compound & symmetry & case & theory & magnetic moment [μB per atom] \\
\hline
cubic titanium disilicide (TiSi$_{2}$) & Fm-3m & - & PBEsol & 0.1 \\
Mn2Co4GeSb & R-3m & - & LDA (VWN) & 1.3 \\
orthorhombic IrWO$_{5}$ & Amm2 & +1.6% biaxial strain in the (001) plane, other dimensions held & PBE & 0.0 \\
orthorhombic HfVO$_{4}$ & Cmmm & +2.25% uniaxial strain along [001] & PBEsol & 0.2 \\